## NbWReS6, V_S (q = 0) (next to 2 Nb and 1 W) in a sheet, 27-atom cell, chemical potentials of the pure elements
GGA-PBE results
energy of formation: 2.71 eV

## rhombohedral MgZnSi2O6 (R3), Zn_Mg (q = 0), 40-atom cell, chemical potentials of the pure elements
MACE-MPA-0+D3(BJ) (machine-learned potential) results
energy of formation: 3.23 eV

## orthorhombic TiSi2O6 (C222), Si_Ti (q = 0), 36-atom cell, chemical potentials of the pure elements
GGA-PBEsol results
energy of formation: 0.81 eV

## YSc2N3 (C2/m), neutral Sc vacancy (site 1 of 3), 24-atom cell, from the pure elements
GGA-PBE results
energy of formation: 9.83 eV

## cubic perovskite strontium titanate, V_O (q = 0), 40-atom cell, chemical potentials of the pure elements
r2SCAN+rVV10 results
remark: doubtful: it includes the strain energy of another functional's geometry
energy of formation: 6.14 eV

## trigonal Sc2Ge2Te5 (P-3m1), Ge_i (q = 0), 36-atom cell, chemical potentials of the pure elements
GGA-PBE results
remark: doubtful: it includes the strain energy of another functional's geometry
energy of formation: 1.32 eV

## monoclinic LiAgSe (P2_1), Ag_Li (q = 0) (4-fold site), 24-atom cell, chemical potentials of the pure elements
PET-MAD-S 1.6 (machine-learned potential) results
energy of formation: 1.90 eV

## TaNb3N4 (P-6m2), neutral N vacancy (next to 4 Nb and 2 Ta), 24-atom cell, from the pure elements
PET-OMat-S (machine-learned potential) results
energy of formation: 3.70 eV

## trigonal In2GaAs2Sb (P-3m1), V_Sb (q = 0), biaxial ε∥ = -0.8%, (0001) plane in the ordered lattice's basis, cell size 24 atoms, μi at pure-element values
PBE+D3(BJ) results
remark: doubtful: it includes the strain energy of another functional's geometry
energy of formation: 0.49 eV

## trigonal TiSnS3Se (P3m1), S_Sn (q = 0), 24-atom cell, chemical potentials of the pure elements
PBE+D3(BJ) results
energy of formation: 2.54 eV

## monoclinic GeSi3 (C2/m), Si_i (q = 0), Ge-rich environment, 32 atoms per supercell
GGA-PBEsol results
energy of formation: 3.35 eV

## tetragonal Sc2InN3 (I4/mmm), In_Sc (q = 0), 30-atom cell, chemical potentials of the pure elements
GGA-PBE results
energy of formation: 4.51 eV